Calculated properties

Au<sub>4</sub>BaIn<sub>4</sub> (P4<sub>2</sub>/nmc, no. 137) | r2SCAN | magnitude of e²qQ/h at the Au site: 157 MHz | max. NQR freq. (Au): 79.3 MHz
Zn3TeSe2 (Cc) | r2SCAN+rVV10 and r2SCAN | polaron mass for holes: 0.56 m_e